{"compound": "aqueous [MoO2Cl(OH)(H2O)2]", "system": "distorted octahedral, singlet", "method": "B3LYP-D4/C-PCM with no outer waters", "O-H bond length of the most positive H [Å]": 0.971, "zero-point energy [kJ/mol]": 184.4, "coordination number of Mo": 6}
{"compound": "F⁻ + GaCl₂⁺ ion-pair channel of gas-phase GaFCl₂ under electron impact", "method": "B2GP-PLYP-D3(BJ)//ωB97X-D3(BJ)", "remark": "not checked against measurements", "thermochemical threshold energy at 0 K [eV]": 9.93}
{"compound": "cubic diamond (C)", "system": "substitutional palladium", "method": "r²SCAN with HSE06 band edges", "remark": "less sure for a partly filled d or f shell; an unsure finite-size correction; the host's gap may be too narrow", "transition level above valence band (+2/+1) [eV]": 1.19, "transition level below conduction band (+2/+1) [eV]": 4.11}
{"compound": "two-atom system of uncharged Mg and Cs in free space", "system": "lowest-energy state found, with respect to the isolated atoms", "method": "scalar-relativistic CCSD(T)", "remark": "not checked against measurements", "interaction energy (3 Å apart) [eV]": 0.798, "interaction energy (3.25 Å apart) [eV]": 0.408, "interaction energy (3.5 Å apart) [eV]": 0.178, "interaction energy (3.75 Å apart) [eV]": 0.052}
{"compound": "fluorinated monoclinic ZrO2(-111), with 18.0 F per nm²", "system": "ligand transfer F* + Hacac → acac* + HF, which hands acac to a top Zr atom (originally bonded to 5 F and 3 O), 1.33 nm² cell", "method": "rev-vdW-DF2//r²SCAN+rVV10", "remark": "not checked against measurements; other bonds change too; the starting site has a lower form; the surface is metastable, as it has a lower form", "reaction energy (from the separated reactants to the separated products) [eV]": -0.04, "reaction energy (from the separated reactants to the adsorbed products, before desorption) [eV]": -0.66, "desorption energy of the gaseous product [eV]": 0.62}
{"compound": "gas-phase reaction Ti(OMe)4 + H2S → Ti(OMe)3(SH) + MeOH", "method": "r²SCAN-D4//PBE0-D3(BJ)", "remark": "not checked against measurements", "reaction enthalpy at 298 K [kJ/mol]": 30.8}
{"compound": "a-InGaZnO₄ (cooling rate 3 K/ps)", "system": "O atom (bonded to 1 Ga and 2 Zn; 3.80 Å from the defect) at interstitial H (charge -1; as a hydroxyl; nearest metals Ga at 2.6 Å, Ga at 2.6 Å, Zn at 3.1 Å, Zn at 3.1 Å and Zn at 3.2 Å)", "method": "HSE06 on r²SCAN geometries", "remark": "such values missed their lab check; a learned potential made the glass; metals trap two of the electrons, and in HSE06 such forms are almost never as stable as charge +1; includes a lasting rearrangement of the glass", "quadrupole coupling C_Q of ¹⁷O [MHz]": 5.59}
{"compound": "Ru/o-Hf₀.₅Zr₀.₅O₂/Ru stack in short circuit ((111)-oriented Pca2_1 film, (0001)-oriented metal)", "system": "6 cation planes thick, ordered alloy, hcp Ru strained to fit the film, abrupt single-domain model, polarization counted from cubic fluorite, with 1/4 O removed for each outermost cation at its top interface, at the bottom electrode", "method": "PBEsol with a finer k-mesh on r²SCAN+rVV10 geometries", "remark": "the same calculation in r2SCAN+rVV10 missed its lab check; includes any change in the interface's bonding", "change in the electron barrier on polarization switching (pointing away from the electrode minus toward it) [eV]": -0.21}
{"compound": "ZB InP", "system": "substitutional niobium impurity at the indium site, 1×10²⁰ cm⁻³ of defects in the +2 charge state, neglecting phonon-carrier scattering", "method": "PBEsol (partly with r²SCAN force constants) + T-matrix and Boltzmann transport", "remark": "the same calculation in r2SCAN missed its lab check on dopants that give free carriers; the defect's scattering is probably a little low; from a small supercell, whose images affect the defect strongly", "mean phonon-defect scattering rate (0.5 THz) [ns⁻¹]": 0.11, "mean phonon-defect scattering rate (1 THz) [ns⁻¹]": 3.7, "mean phonon-defect scattering rate (1.5 THz) [ns⁻¹]": 44, "mean phonon-defect scattering rate (2 THz) [ns⁻¹]": 70, "mean phonon-defect scattering rate (3 THz) [ns⁻¹]": 30}
{"compound": "N on O's site in amorphous In-Ga oxide (In:Ga = 2:1)", "system": "at an O site originally bonded to In at 2.08 Å, In at 2.14 Å, In at 2.15 Å, In at 2.40 Å", "method": "r2SCAN meta-GGA", "remark": "a learned potential made the glass; not checked against measurements, and a related check on crystals missed; a single hole may be bound too weakly; one site in one model", "transition level below conduction band (+1/0) [eV]": 1.10, "transition level below conduction band (0/-1) [eV]": 0.34, "transition level above valence band (+1/0) [eV]": 0.44, "transition level above valence band (0/-1) [eV]": 1.20}
{"compound": "hydrolytic cleavage of the silicon–carbon bond of the low-k organosilicate model compound Si(OH)₃-CH₃ by H₃O⁺ in aqueous acid", "system": "1 M etchant, +3 explicit H2O, dissociative route", "method": "r²SCAN-D4/SMD//B3LYP-D4", "remark": "this method missed its lab check; the change with temperature is unreliable; probably too high, as the hydronium must stay beside the bond", "log10 of the Eyring rate per bond in s⁻¹ (80 °C, 1 mol/L of etchant)": -12.3, "log10 of the Eyring rate per bond in s⁻¹ (160 °C, 1 mol/L of etchant)": -9.5}
{"compound": "gaseous In(tBu)3", "system": "name: tris(tert-butyl)indium", "method": "ωB97M-V//ωB97X-D3(BJ)", "remark": "not checked against measurements", "vertical ionization energy [eV]": 7.58, "adiabatic ionization energy [eV]": 6.81, "adiabatic electron affinity [eV]": 0.67, "anion vertical detachment energy [eV]": 1.24}
{"compound": "Mo(110)-(2×1) with 0.5 ML of O in threefold hollow sites", "system": "reacted Cl2 (split into 2 × Cl (on Mo)), adsorbate coverage of 0.89 per nm²", "method": "r²SCAN on r²SCAN+rVV10 geometries", "remark": "other products may be lower", "work function with the adsorbate [eV]": 5.21}
{"compound": "clean W(110) surface", "system": "reaction [C2H5O]* + Hf(MeCp)2Me(OMe) → Me* + [C2H5O]Hf(MeCp)2(OMe) (Hf(MeCp)2Me(OMe) = methoxo(methyl)bis(methylcyclopentadienyl)hafnium) at a full inhibitor layer of ethanol (bound by EtOH → C2H5O* + ½ H2; 6.7 per nm²), 1.48 nm² periodic slab, gas held at 10 Pa", "method": "transition-state theory on optB88-vdW//r²SCAN+rVV10", "remark": "not checked against measurements; a higher saddle may lie on the way; an inhibitor lifts off the surface, over an unknown barrier; from a constrained structure, not a true saddle; includes a rearrangement of the surface; the top may be a constrained point on the way into the layer; with estimated vibrations", "log10 of the rate constant of the reaction from the adsorbed state in s⁻¹ (250 °C)": -17.1}
{"compound": "H interstitial at the Σ3 (112)[11̄0] symmetric tilt grain boundary in CsCl-type NiAl", "system": "Γ = 1/0.80 atoms/nm²", "method": "r2SCAN meta-GGA", "remark": "not checked against measurements", "segregation energy from an interstitial site in bulk NiAl (negative if bound) (most stable site) [eV]": -0.36}
{"compound": "monoclinic HfO2", "space_group": "P21/c", "system": "Co on Hf's site, charge -1, spin 2, about C1 symmetry, nucleus: O with 3 Hf at 2.12 to 2.21 Å and 1 Co at 2.26 Å, 2.26 Å from the atom with the most spin", "method": "r²SCAN on HSE06 geometries", "remark": "in a test radical the isotropic part was over 25% off the all-electron value", "isotropic ¹⁷O hyperfine coupling a [MHz]": -9.85, "axial ¹⁷O hyperfine coupling b (A∥ = a + 2b) [MHz]": -3.08}
{"compound": "free-standing (112)-oriented anatase TiO₂ film (I41/amd, 6 cation layers thick)", "system": "bare slab, in-plane cell relaxed, areas from the unrelaxed cell", "method": "r²SCAN+rVV10", "remark": "not checked against measurements; these methods wrongly put other TiO2 phases below rutile", "energy relative to the bulk rutile (P42/mnm) phase [meV per cation]": 351.0, "energy of the crystal that it was cut from relative to the bulk rutile (P42/mnm) phase [meV per cation]": -4.3}
{"compound": "CH₃N on Cu(111)", "method": "RPBE//rev-vdW-DF2", "remark": "the same calculation in rev-vdW-DF2 missed its lab check", "formation energy (against CH4(g), NH3(g) and H2(g)) [eV]": 2.30}
{"compound": "bare Cu2O(111)", "system": "ordered monolayer of the carboxylic acid C3H6O2 (R-COOH → RCOO* + H*, R = ethyl, H* on a surface anion), 4.84 molecules per nm², 3 per cell", "method": "rev-vdW-DF2", "remark": "this kind of calculation missed its lab check; such changes were mostly too negative; a non-stoichiometric surface may be more stable; not every molecule is bonded to the surface; protons moved, so the layer isn't quite the equation's product; includes a rearrangement of the surface", "change in work function on coating (the step in the vacuum level, with no band bending) [eV]": -1.17}
{"compound": "gaseous WH2F2⁻", "system": "quartet, anion of: difluorodihydridotungsten", "method": "PBE0-D3(BJ)//ωB97X-D3(BJ)", "remark": "a ground state's spin is unsure", "electronic energy of the doublet relative to the quartet [eV]": 0.23}
{"compound": "bare C54-TiSi2(001)", "system": "Ga atom (bonded to 3 C, and to Si and Ti of the surface) of intact adsorbed GaEt3, coverage 0.64 per nm²", "method": "r²SCAN ΔSCF on r²SCAN+rVV10 geometries", "remark": "not checked against measurements; the thin slab distorts; the surface is metastable, as it has a lower form; at best metastable, as a reacted form is lower", "core-level Ga 2p3/2 binding-energy shift (relative to Ga bonded to 3 C in gaseous GaEt3, after adding the adsorbate-free surface's work function) [eV]": -2.85, "initial-state part of the Ga 2p3/2 shift (relative to Ga bonded to 3 C in gaseous GaEt3, after adding the adsorbate-free surface's work function) [eV]": -0.20, "final-state (screening) part of the Ga 2p3/2 shift (relative to Ga bonded to 3 C in gaseous GaEt3, after adding the adsorbate-free surface's work function) [eV]": -2.65}
{"compound": "dissociative electron attachment to gas-phase RuF₂(OH) yielding F⁻ and RuF(OH)", "method": "PBE0-D3(BJ)//ωB97X-D3(BJ)", "remark": "not checked against measurements", "thermochemical threshold energy at 0 K [eV]": 0.28}
{"compound": "gaseous Ru(PF3)3⁺", "system": "cation of: tris(trifluorophosphine)ruthenium", "method": "ωB97M-V//ωB97X-D3(BJ)", "ground-state spin multiplicity": 2}
{"compound": "gaseous W(NH2)(OH)F4", "method": "ωB97X-D3(BJ)", "dipole moment [D]": 3.41}
{"compound": "hydroxylated hexagonal La2O3(0001), with 10.0 OH per nm²", "system": "C atom (in C2H5S; bonded to 3 H and C) of reacted EtSH (split into C2H5S (on La) and H (on O)), coverage 0.83 per nm²", "method": "PBEsol ΔSCF on r²SCAN+rVV10 geometries", "remark": "not checked against measurements; one of several forms of this termination; the surface is metastable, as it has a lower form; other products may be lower; a little less sure, as it converged slowly", "core-level C 1s binding-energy shift (relative to C bonded to 3 H and C in gaseous EtSH) [eV]": -2.15}
{"compound": "gas-phase dissociation Si(vinyl)F2 → SiF2 + C2H3", "method": "CCSD(T)//ωB97X-D3(BJ)", "remark": "not checked against measurements", "bond dissociation energy at 0 K [eV]": 2.06}
{"compound": "gaseous Hf(NH2)(NMe2)2", "system": "name: amidobis(dimethylamido)hafnium", "method": "ωB97M-V without VV10//ωB97X-D3(BJ)", "remark": "not checked against measurements", "mean static electronic polarizability [Å³]": 20.2}
{"compound": "zinc-blende Si₀.₅Ge₀.₅", "space_group": "F4̄3m", "system": "germanium–silicon divacancy, an ordered alloy, charge -3, spin 1/2, about C1 symmetry, nucleus: Si with 3 Ge at 2.41 to 2.51 Å, 5.55 Å from the atom with the most spin", "method": "HSE06 hybrid DFT", "remark": "sensitive to the k-mesh", "net spin on the atom (in its Voronoi cell) [electrons]": -0.026, "net s spin on the atom (in its PAW sphere) [electrons]": -0.006, "net p spin on the atom (in its PAW sphere) [electrons]": -0.007, "net d spin on the atom (in its PAW sphere) [electrons]": 0.001}
{"compound": "Si–N bond-breaking reaction between H₃PO₄ and Si(NH₂)₂F-NHSiH₃ (silicon nitride in the cluster approximation) under aqueous conditions", "system": "6 additional explicit H₂O, etchant at 1 mol L⁻¹, associative reaction path", "method": "PBE0-D3(BJ)/SMD//B3LYP-D4", "remark": "this method missed its lab check; in ωB97M-V/SMD it lies below a neighboring minimum, so is no barrier from that side", "Gibbs energy of the fifth transition state relative to the separated reactants (H transfer, 25 °C) [kJ/mol]": -77.1}
{"compound": "Si_ad on Si/Zr-terminated ZrSi(111) (CrB type)", "system": "non-reconstructed surface, lowest-γ termination", "method": "DFT (PBEsol)", "remark": "the same calculation in r2SCAN missed its lab check on pure metals' adatoms; the path runs obliquely to this direction", "migration barrier (along [1-10]) [eV]": 0.81, "activation energy of diffusion, formation plus migration (along [1-10], stoichiometric crystal at 300 °C) [eV]": 1.18, "migration barrier (across [1-10]) [eV]": 0.81, "activation energy of diffusion, formation plus migration (across [1-10], stoichiometric crystal at 300 °C) [eV]": 1.18}
{"compound": "H_i in a-In-Ga-Zn-O (In:Ga:Zn = 2:1:2)", "system": "q = -1, H–Zn = 1.60 Å, H–Ga = 1.77 Å, nearest O at 2.37 Å from H", "method": "r2SCAN meta-GGA", "remark": "a learned potential made the glass; this method's wavenumbers just missed their lab check", "highest harmonic wavenumber of H [cm-1]": 1738, "Bader charge of H [e]": -0.46}
{"compound": "reaction Al(C2H5)2(Cp)* → Al(C2H5)2* + (Cp)* on Al/Sc-terminated Al3Sc(111)", "method": "r²SCAN+rVV10//rev-vdW-DF2", "remark": "this method puts whole depositions too far uphill", "reaction energy (each species adsorbed separately) [eV]": -0.93}